Calculated properties

| Formula | Space group | System | Theory | Remark | Result |
|---|---|---|---|---|---|
| aqueous-phase reaction between H$_{3}$PO$_{4}$ and SiF$_{2}$(OH)(CH$_{2}$SiH$_{3}$) giving SiF$_{2}$(OH)(OP(O)(OH)$_{2}$) and SiH$_{3}$(CH$_{3}$) | - | purely implicit solvation in pure water, undissociated molecules at 1 M | ωB97M-V/SMD//B3LYP-D4 | checked against only a few measurements | Gibbs free energy of reaction at 25 °C -67.0 kJ mol⁻¹; electronic reaction energy ΔE -69.9 kJ mol⁻¹ |
| amorphous CaMgSi2O6 | - | one Ar atom | rev-vdW-DF2 on r2SCAN+rVV10 geometries | not checked against measurements; a learned potential made the glass | solution energy at the most stable site (relative to the free gas, negative if bound, median of 5 cells) 0.78 eV |
| gaseous MgCp2(OH2) | - | name: aquabis(cyclopentadienyl)magnesium | binary-encounter-Bethe (BEB) theory on Hartree-Fock orbitals with an ωB97M-V threshold | not checked against measurements | total electron-impact ionization cross section Q$_{ion}$(50 eV) 26.1 Å²; total electron-impact ionization cross section Q$_{ion}$(70 eV) 27.3 Å²; total electron-impact ionization cross section Q$_{ion}$(100 eV) 26.3 Å²; total electron-impact ionization cross section Q$_{ion}$(200 eV) 20.7 Å²; total electron-impact ionization cross section Q$_{ion}$(500 eV) 12.0 Å²; total electron-impact ionization cross section Q$_{ion}$(1000 eV) 7.28 Å² |
| O⁻ production by DEA to gas-phase ReOF$_{5}$ with ReF$_{5}$ as the neutral fragment | - | - | CCSD(T)//ωB97X-D3(BJ) | not checked against measurements; some of this molecule's thresholds have a large triples correction | thermochemical onset at 0 K 3.67 eV |
| α-aluminum(III) oxide | - | mercury substituting for aluminum, N↑ − N↓ equivalent to 1 μB at q = 0 and 0 μB at q = -1 | HSE06 + one-dimensional multiphonon theory | the carrier changes its orbital on the way; from an extrapolated curve; other routes probably dominate; such values missed their lab check badly, and real capture can be far faster | hole capture cross section by direct multiphonon emission at 300 K for the defect in charge state -1 2.6e-18 cm²; hole capture cross section by direct multiphonon emission at 150 K for the defect in charge state -1 3e-18 cm²; hole capture cross section by direct multiphonon emission at 450 K for the defect in charge state -1 2.9e-18 cm²; nonradiative hole capture coefficient at 300 K, direct multiphonon emission, for a centre initially in charge state -1 2.1e-11 cm³/s; thermal activation energy of σ$_{p}$ near 300 K, hole capture by the defect in charge state -1 0.00 eV |
| an α-In2Se3-type monolayer of Al2SSe2 (S-Al-Se-Al-Se from the bottom) | - | the polar form is the one with its fourfold metal below, in a form with sixfold metals and the middle anion centred (AbCaB), on the polar form's lattice | DFT-r2SCAN | not checked against measurements | relative energy with respect to the polar structure 265.51 meV per 5-atom cell |
| hafnium zirconate (HfZrO$_{4}$) | Pc, monoclinic | yttrium substituting for zirconium complexed with hydrogen at an interstitial site, polar orthorhombic phase, Hf and Zr in alternate (001) planes, charge +1, spin 1/2, about C1 symmetry, nucleus: O with 2 Hf at 2.06 to 2.33 Å, 1 Zr at 2.20 Å and 1 O at 2.34 Å, 2.34 Å from the atom with the most spin | DFT-HSE06 | a lower, rearranged state exists | Fermi contact hyperfine coupling a$_{iso}$ of ¹⁷O -43.6 MHz; ¹⁷O anisotropic HFCC A$_{aniso}$ (A∥ = A$_{iso}$ + 2A_aniso) -53.8 MHz; ¹⁷O quadrupolar coupling constant C$_{Q}$ -5.24 MHz; asymmetry parameter of the electric-field-gradient (EFG) tensor 0.35; N↑ − N↓ in the atom's Voronoi cell 0.331 electrons; atomic s spin population ρ$_{s}$ (PAW sphere) 0.008 electrons |
| aqueous [Rh(C3H4N2)(OH)(H2O)4]²⁺ | - | octahedral, singlet, ligand bound by 1 ring N, protonated at ring N; ligand, in any protonation state: pyrazole | B3LYP-D4/C-PCM with no outer waters | - | O–H distance for the bond involving the most positive hydrogen atom 0.975 angstrom; ZPVE 498.3 kJ mol⁻¹; rhodium coordination number (CN) 6 |
| α-cristobalite SiO$_{2}$(101) surface with 4.9 single silanol groups per nm² | - | band of the wag of CH2 bonded to two C (mixed with the twist of CH2 bonded to two C; C-C stretch of CH2 bonded to two C; the lower in wavenumber of 2 such; one mode per cell) at the reacting site after the step Ru(chd)(CO)3 → Ru(chd)(CO)2* + CO (chd = 1,3-cyclohexadiene), cell area 1.6 nm² | rev-vdW-DF2 | not checked against measurements; the product may have lower forms | integrated IR absorption intensity per cell, polarised along the surface normal 1.5 km/mol |
| pristine Mo(110) slab | - | band of the symmetric Mo-Si stretch of SiH bonded to four Mo (one mode per cell) at the reacting site after the step SiH2Cl* → SiH2* + Cl* (earlier: SiH2Cl2 dissociates at its bond to Cl), cell area 1.1 nm² | r2SCAN+rVV10 | not checked against measurements; the product may have lower forms | integrated IR absorption intensity per cell, polarised along the surface normal 1.1 km/mol |
| second transition state in the aqueous cleavage of the B-N bond of B(NH2)2-NHB(NH2)2 (a cluster model of boron nitride) by F⁻ | - | 3 further explicit waters, etchant at 1 mol/L, associative path; at this point: H transfer | B3LYP-D4/C-PCM | - | B-N bond distance (bond to the leaving group) 1.585 angstrom; imaginary frequency magnitude 1043 cm^-1 |
| non-crystalline Hf$_{2}$Si$_{2}$O$_{5}$N$_{2}$ | - | reaction Si-O + HCl → Si-Cl + H-O of one molecule with one Si-O bond, one bond selected for low E$_{TS}$, r = 1.61 Å, θ(Si–O–Si) = 176°, nearest neighbors of attacked Si: 3 O and 1 N, of leaving O: 2 Si | r2SCAN on r2SCAN+rVV10 geometries | not checked against measurements; a learned potential made the glass; the search is unsure in glasses with a metal | reactant complex energy with respect to the isolated molecule and the empty glass 0.50 eV |
| lone Bi ad-atom directly on GaN(10$\bar{1}$0), with no layer in between | - | - | transition-state theory on HSE06//r2SCAN+rVV10 with r2SCAN+rVV10's prefactor | the same calculation in r2SCAN+rVV10 missed its lab check on barriers; assumes that the spin changes freely along the path | jump rate per path along the easiest diffusion direction at 25 °C 0.0034 s⁻¹; jump rate per path along the easiest diffusion direction at 100 °C 3.1 s⁻¹; jump rate per path along the easiest diffusion direction at 250 °C 7300 s⁻¹; jump rate per path along the easiest diffusion direction at 400 °C 540000 s⁻¹ |
| gaseous C(OH)2 | - | name: dihydroxocarbon | binary-encounter-Bethe (BEB) theory on G0W0 levels//ωB97X-D3(BJ) | not checked against measurements | total electron-impact ionization cross section Q$_{ion}$(10 eV) 0.0133 Å²; total electron-impact ionization cross section Q$_{ion}$(12 eV) 0.228 Å²; total electron-impact ionization cross section Q$_{ion}$(15 eV) 0.617 Å²; total electron-impact ionization cross section Q$_{ion}$(20 eV) 1.59 Å²; total electron-impact ionization cross section Q$_{ion}$(30 eV) 3.32 Å²; total electron-impact ionization cross section Q$_{ion}$(50 eV) 5.04 Å² |
| amorphous In-Ga-Zn-O (In:Ga:Zn = 1:4:1) | - | Ga atom (bonded to 4 O; 3.09 Å from the defect) at an O vacancy holding one H (charge +1; as H on metal; the missing O was bonded to 1 In, 1 Ga and 2 Zn; nearest metals Zn at 1.9 Å, Zn at 1.9 Å, In at 2.2 Å, Ga at 2.5 Å and Ga at 3.6 Å) | DFT-r2SCAN | not checked against measurements; a learned potential made the glass; without the cell's charged background, about 0.2 eV higher per unit of positive charge; with the core hole its sign may differ | initial-state Ga 1s core-level binding energy shift relative to the Ga average in the defect-free film 0.06 eV; Ga 1s BE shift (initial state only, same atom, defective minus pristine) 0.09 eV |
| Pca2₁ Hf$_{0.5}$Zr$_{0.5}$O$_{2}$:N (3.12% anion-site substitution, 1.56% of O sites vacant for charge compensation) | - | coherent with the (111) plane of the polar phase at 0% biaxial strain, in its own most stable orientation, one SQS supercell (Hf$_{16}$Zr$_{16}$O$_{61}$N$_{2}$) | HSE06 on r2SCAN+rVV10 geometries | not checked against measurements | computed E$_{g}$ (counting any defect levels) 4.64 eV |